Calculated properties

IrEu2LiO6 (#14) | r2SCAN meta-GGA | EFG tensor eigenvalue V_zz for Ir: 3.52 ×10²¹ V/m² | EFG asymmetry parameter η at the Ir site: 0.59
ZnAgTe2 (#122) | r2SCAN+rVV10 | Ag root mean square displacement (1D RMSD) at 0 K: 0.050 Å | Zn root mean square displacement (1D RMSD) at 0 K: 0.054 Å | Te root mean square displacement (1D RMSD) at 0 K: 0.045 Å
Nb2Mg4O9 (#165), Nb_Mg center, Wyckoff position 4d (1/3, 2/3, 0.31), most favorable growth conditions for the defect | r2SCAN with HSE06 band edges | midgap formation energy: -2.12 eV
GaInAg2S4 (#82) | GW (G₀W₀@r2SCAN) | theoretical lowest direct bandgap: 2.10 eV | theoretical E_g^SOC: 2.09 eV | theoretical minimum direct band gap with spin-orbit coupling: 2.09 eV
NiIr3 (C2/m) | r2SCAN + spin-orbit coupling | Ni orbital moment for magnetization along the b axis: 0.007 μ_B | orbital moment μ_L of Ni for spins parallel to [0.13 0 1]: 0.021 μ_B
Rb3Ge2H4 (#15) | r2SCAN+rVV10 | volume: 28.7 Å³/atom
Sr2InTaO6 (I4/m), Mg on In's site, in the growth that favours it most | r2SCAN with HSE06 band edges (remark: further charges may be stable; The perfect crystal gains by a distortion that a defect or a carrier set off in another calculation, so it is probably unstable at 0 K, and these numbers are for the undistorted form) | formation energy at the VBM for charge state 0: 1.35 eV
RbAuPo2 (P4/mbm) | r2SCAN+rVV10 | EFG tensor eigenvalue V_zz for Au: 24.0 ×10²¹ V/m² | EFG asymmetry parameter η at the Au site: 0.25
Ga2Mg2Se5 (#164) | HSE06 + spin-orbit coupling | undoped thermopower S at 600 K with relaxation time inversely proportional to the DOS: -1044 uV/K
MnNi6Rh2 (C2/m) | r2SCAN + spin-orbit coupling | Mn orbital moment for magnetization along the b axis: 0.020 μ_B | Rh orbital moment for magnetization along the b axis: 0.033 μ_B | orbital moment μ_L of Mn for spins parallel to [0.58 0 1]: 0.022 μ_B | orbital moment μ_L of Rh for spins parallel to [0.58 0 1]: 0.034 μ_B
amorphous O66.67Ti33.33, Pt_i center, ⟨…⟩ over sites | r2SCAN meta-GGA (remark: the same calculation in HSE06 failed its lab check; a learned potential made the glass) | transition level ε(4+/3+) measured from the VBM: 0.88 eV | transition level ε(3+/2+) measured from the VBM: 0.86 eV | transition level ε(2+/+) measured from the VBM: 2.59 eV | transition level ε(+/0) measured from the VBM: 1.79 eV | transition level ε(0/−) measured from the VBM: 2.92 eV | transition level ε(4+/2+) measured from the VBM: 0.87 eV
Be2CdKF8 (#12) | r2SCAN shifted to the HSE06 gap | reciprocal dispersive power: 7.2